Calculated properties

CsK2InCl6 in R3 (-2% biaxial strain in the (0001) plane) was studied in PET-MAD-S 1.6+D3(BJ) (machine-learned potential), where its V/N equals 33.2 Å^3/atom.